First-principles data

Tersoff (force field) gives zinc-blende Si₀.₅Ge₀.₅ [F4̄3m] (ε_[001] = +3.6%, uniaxial) a lowest zone-centre optic mode frequency (negative when imaginary) of 421.2 cm-1.
PET-MAD-S 1.6 (machine-learned potential) predicts that Ba2LaAgF8 [I4/mmm] has a lowest zone-centre optic mode frequency (negative when imaginary) of 47.25 cm-1.